Calculated properties

- rhombohedral MgFe<sub>2</sub>TiO<sub>6</sub> (magnesium iron titanium oxide) (R3, no. 146): r2SCAN+U theoretical direct band gap 2.59 eV
- rhombohedral B<sub>2</sub>HfHgO<sub>6</sub> (R-3, no. 148): r2SCANh theoretical direct band gap 4.55 eV, ρ<sub>calc</sub> 7.39 g cm⁻³, energy relative to competing phases 19 meV/atom